Computed values

* K₂Mn₅Sb₄ (space group P4̄m2, no. 115): r2SCAN meta-GGA total magnetic moment per atom 0.45 μ_B/atom
* NaYHg₄O₄ (space group C2/c, no. 15): r2SCAN meta-GGA volume per atom 17.9 Å³ per atom
* LaPt₃B (space group P4mm, no. 99): DFT (PBE) total magnetic moment per atom 0.00 μ_B/atom
* Zn₂SiS₄ (space group Pmn2₁, no. 31): DFT (PBE) calculated electronic band gap 2.88 eV
* LaTe2 (space group P4/nmm): r2SCAN meta-GGA ΔHf -1.62 eV per atom
* Fe₃Ni (space group R3̄m, no. 166), transition: Curie: PBE linear response, Monte Carlo Curie temperature from linear response 1012 K
* Co₃Be₂P (space group P2₁2₁2₁, no. 19), treated as non-magnetic: r2SCAN meta-GGA volume per atom 9.2 Å³ per atom
* CaO·H₂O (space group Pnma, no. 62): DFT (PBE) ΔHf -1.74 eV per atom; vs measured: Ca(OH)2 (P-3m1): formation enthalpy -986.09 kJ/mol, or -2.044 eV/atom (single crystal, 298.15 K, solution calorimetry)
* LaAuSn (space group P6̄m2, no. 187): r2SCAN meta-GGA volume per atom 26.4 Å³ per atom
* CaMoF6 (space group Fm-3m): r2SCAN meta-GGA total magnetic moment per atom 0.00 μ_B/atom
* CrB-type ScSi (space group Cmcm): r2SCAN meta-GGA ΔHf -0.87 eV per atom
* NaLaSb₂ (space group P6̄2m, no. 189): r²SCAN+rVV10 volume per atom 33.9 Å³ per atom
* KBa₂Al₃Si₃ (space group P6̄2m, no. 189): r2SCAN meta-GGA total magnetic moment per atom 0.00 μ_B/atom
* Na₂Al₂O(BO₃)₂ (space group P312, no. 149): r2SCAN meta-GGA mass per unit volume 2.52 g/cm^3, E_hull (compound itself excluded from the hull) 6 meV per atom, cohesive energy (E_coh) 5.97 eV per atom; vs measured: Na2Al2O(BO3)2 (trigonal, P-31c): density 2.532 g/cm³ (powder, calculated from X-ray cell, X-ray Rietveld refinement)
* LiBe₂(BO₃)F₂ (space group Cc, no. 9): r2SCAN meta-GGA volume per atom 9.2 Å³ per atom
* SrMnIrO₆ (space group P312, no. 149), transition: Néel: PBE force theorem, Monte Carlo antiferromagnetic ordering temperature T_N (force theorem) 278 K
* NaSnN (space group P6₃mc, no. 186): vdW-DF-cx ΔHf -0.16 eV per atom
* Mo₃Be (space group Pm3̄n, no. 223): r2SCAN meta-GGA bulk modulus B0 239 GPa
* LaRh3B (space group Pm-3m): r2SCAN meta-GGA ΔHf -0.73 eV per atom
* MnO(OH)₂ (space group P1̄, no. 2): r²SCAN+U total magnetic moment per atom 0.00 μ_B/atom
* Lu₂AgNbO₆ (space group Pnnm, no. 58): HSE06 hybrid DFT calculated minimum direct energy gap 4.09 eV, mass per unit volume 7.96 g/cm^3, E_hull (compound itself excluded from the hull) 53 meV per atom
* SrHf₂O₄F₂ (space group Pbcn, no. 60): r²SCAN+rVV10 total magnetic moment per atom 0.00 μ_B/atom
* AlSBr (space group P3m1): r²SCAN+rVV10 calculated monolayer Eg,dir − Eg 0.29 eV, isolated-layer ionization energy IE (work function if metallic) 6.28 eV, work function difference ΔΦ between the two faces of a free-standing layer 0.95 eV, calculated Eg(monolayer) − Eg(bulk) -0.07 eV, net magnetic moment per unit area of a freestanding monolayer 0 μB per nm²
* CrBO₃ (space group R3̄c, no. 167): HSE06 hybrid DFT calculated minimum direct energy gap 4.64 eV, mass per unit volume 4.27 g/cm^3